DFT results

1. PdNa$_2$As$_2$ [#63]: DFT-PBE cell length a 5.986 Å, lattice parameter b 13.53 Å, c-axis length 5.770 Å, ρ 4.295 g/cc, average nearest-neighbor distance 2.722 Å, minimum distance between any two atoms 2.465 Å
2. SnSi$_2$Ge$_3$ [#44]: PET-OMat-S+D3(BJ) (machine-learned potential) bulk modulus B 65 GPa
3. RuOsAs$_4$ [#10], neutral V$_\text{As}$ defect (next to 1 As, 2 Os and 1 Ru), 24-atom cell: DFT-PBE average outward displacement of the defect's nearest neighbors 0.164 Å, maximum change in position of a host atom 0.294 Å
4. Li$_4$SiO$_4$ [#63]: DFT-PBE ρ 2.397 g/cc, average nearest-neighbor distance 1.789 Å, cell length a 7.617 Å, lattice parameter b 7.348 Å, c-axis length 5.932 Å, average distance between Si and its 4 nearest neighbours 1.661 Å; vs experiment: Li4SiO4 (P21/m): density = 2350 kg/m³ (298 K, theoretical density)